{"formula": "tetragonal strontium gold germanide SrAu2Ge2 (112)", "sg": "I4/mmm, no. 139", "xc": "RPA, on RPBE's structures", "remark": "relaxed again to a volume 9% larger than its try's", "CO adsorption energy (RPA) [eV]": -0.31}
{"formula": "rock-salt ThC", "sg": "Fm-3m", "case": "(100) surface", "xc": "RPA, on RPBE's structures", "CO adsorption energy (RPA) [eV]": -1.23}
{"formula": "triclinic Pd4Cu5Al intermetallic", "sg": "P-1, no. 2", "case": "(100)-oriented surface", "xc": "RPA, on RPBE's structures", "CO adsorption energy (RPA) [eV]": -0.84}
{"formula": "orthorhombic vanadium nickel boride VNiB (010)", "sg": "Cmcm, no. 63", "xc": "RPA, on RPBE's structures", "CO adsorption energy (RPA) [eV]": -1.26}
{"formula": "tetragonal TiAuGa2 intermetallic", "sg": "P4/mmm, no. 123", "case": "(111)-oriented surface", "xc": "RPA, on RPBE's structures", "CO adsorption energy (RPA) [eV]": -1.07}
{"formula": "orthorhombic Pt5Ga3 intermetallic", "sg": "Cmmm, no. 65", "case": "(111)-oriented surface", "xc": "RPA, on RPBE's structures", "CO adsorption energy (RPA) [eV]": -1.38}
{"formula": "orthorhombic hafnium tungsten silicide HfWSi (001)", "sg": "Pnma, no. 62", "xc": "RPA, on RPBE's structures", "CO adsorption energy (RPA) [eV]": -2.34}
{"formula": "monoclinic terbium beryllium germanide Tb3Be2Ge4 (001)", "sg": "C2/m, no. 12", "xc": "RPA, on RPBE's structures", "CO adsorption energy (RPA) [eV]": -0.54}
{"formula": "tetragonal tantalum phosphide (001)", "sg": "I41md, no. 109", "case": "sites: 2", "xc": "RPA, on RPBE's structures", "CO adsorption energy (RPA) [eV]": -2.46}
{"formula": "monoclinic yttrium ruthenium silicide Y2Ru2Si (11-1)", "sg": "C2/c, no. 15", "xc": "RPA, on RPBE's structures", "CO adsorption energy (RPA) [eV]": -2.19}
{"formula": "orthorhombic ordered Zr0.25Ti0.75N (201)", "sg": "Cmmm, no. 65", "case": "sites: 2", "xc": "RPA, on RPBE's structures", "CO adsorption energy (RPA) [eV]": -0.47}
{"formula": "HfTi5N4", "sg": "C2/m", "case": "(100) surface", "xc": "RPA, on RPBE's structures", "CO adsorption energy (RPA) [eV]": -3.75}
{"formula": "hexagonal niobium gallium carbide Nb4GaC3 (0001)", "sg": "P63/mmc, no. 194", "xc": "RPA, on RPBE's structures", "CO adsorption energy (RPA) [eV]": -1.83}
{"formula": "tetragonal Os2Al3 intermetallic", "sg": "I4/mmm, no. 139", "case": "(001)-oriented surface", "xc": "RPA, on RPBE's structures", "CO adsorption energy (RPA) [eV]": -0.40}
{"formula": "hexagonal Ti3Rh2Cd3 intermetallic", "sg": "P-62m, no. 189", "case": "(10-10)-oriented surface, sites: 2", "xc": "RPA, on RPBE's structures", "CO adsorption energy (RPA) [eV]": -1.84}
{"formula": "Hf2TlC MAX phase (0001)", "xc": "RPA, on RPBE's structures", "CO adsorption energy (RPA) [eV]": -2.38}
{"formula": "rhombohedral Zr2CBi2 (0001)", "sg": "R-3m, no. 166", "xc": "RPA, on RPBE's structures", "CO adsorption energy (RPA) [eV]": -0.05}
{"formula": "rhombohedral Sr2RhZn intermetallic", "sg": "R3m, no. 160", "case": "(0001)-oriented surface", "xc": "RPA, on RPBE's structures", "CO adsorption energy (RPA) [eV]": -0.31}
{"formula": "cubic ordered W0.875Mo0.125 (110)", "sg": "Im-3m, no. 229", "case": "sites: 2", "xc": "RPA, on RPBE's structures", "CO adsorption energy (RPA) [eV]": -1.61}
{"formula": "orthorhombic Ca2Ir2Ga intermetallic", "sg": "Immm, no. 71", "case": "(112)-oriented surface", "xc": "RPA, on RPBE's structures", "CO adsorption energy (RPA) [eV]": -2.05}
{"formula": "cubic ordered Mg0.75Zn0.25Te (100)", "sg": "P-43m, no. 215", "case": "sites: 1", "xc": "the study of adsorption in the RPA (on RPBE's orbitals and r²SCAN+rVV10's structures)", "CO adsorption energy (RPA) [eV]": -0.15}
{"formula": "rhombohedral Ti4CN3 (0001)", "sg": "R-3m, no. 166", "xc": "RPA, on RPBE's structures", "CO adsorption energy (RPA) [eV]": -1.96}
{"formula": "hexagonal yttrium rhodium antimonide YRh6Sb4 (0001)", "sg": "P-6m2, no. 187", "xc": "RPA, on RPBE's structures", "CO adsorption energy (RPA) [eV]": -2.02}
{"formula": "hexagonal yttrium niobium boride YNbB4 (0001)", "sg": "P6/mmm, no. 191", "xc": "RPA, on RPBE's structures", "CO adsorption energy (RPA) [eV]": -1.03}
{"formula": "hexagonal scandium niobium boride ScNb2B6 (0001)", "sg": "P6/mmm, no. 191", "case": "sites: 2", "xc": "RPA, on RPBE's structures", "CO adsorption energy (RPA) [eV]": -1.35}
{"formula": "Sc2Pt4Al3", "sg": "Cmce", "case": "(010) surface", "xc": "RPA, on RPBE's structures", "CO adsorption energy (RPA) [eV]": -0.99}
{"formula": "rhombohedral ordered Ta0.5Nb0.5C (10-14)", "sg": "R-3m, no. 166", "case": "sites: 2", "xc": "RPA, on RPBE's structures", "CO adsorption energy (RPA) [eV]": -0.55}
{"formula": "HfTiCN", "sg": "R3m", "case": "(10-14) surface", "xc": "RPA, on RPBE's structures", "CO adsorption energy (RPA) [eV]": -0.47}
{"formula": "Mg3Rh4B2", "sg": "P2/m", "case": "(100) surface", "xc": "RPA, on RPBE's structures", "CO adsorption energy (RPA) [eV]": -1.60}
{"formula": "trigonal AgZnAl intermetallic", "sg": "P3m1, no. 156", "case": "(01-11)-oriented surface", "xc": "RPA, on RPBE's structures", "CO adsorption energy (RPA) [eV]": 0.06}
{"formula": "orthorhombic zirconium indium antimonide Zr10In3Sb3 (001)", "sg": "Fmm2, no. 42", "case": "sites: 2", "xc": "RPA, on RPBE's structures", "CO adsorption energy (RPA) [eV]": -3.52}
{"formula": "tetragonal Hf2NbPb intermetallic", "sg": "P42/mmc, no. 131", "case": "(001)-oriented surface, sites: 2", "xc": "RPA, on RPBE's structures", "CO adsorption energy (RPA) [eV]": -2.83}